Calculated properties

compound; space group; functional; theoretical bandgap energy [eV]
AgAu4Bi; F-43m; HSE06 hybrid DFT; 0.00